amorphous InGaZnO4 (cooled at 270 K/ps), O atom (bonded to 3 In and 1 Ga; 3.32 Å from the defect) at interstitial H (charge -1; as H on metal; nearest metals In at 1.8 Å, In at 1.9 Å, In at 2.6 Å, Zn at 3.2 Å and In at 3.6 Å) | r2SCAN (remark: such values missed their lab check; a learned potential made the glass; usually not the lowest form at this charge) | ¹⁷O quadrupole coupling C_Q (eQV_zz/h): -2.65 MHz | ηQ: 0.56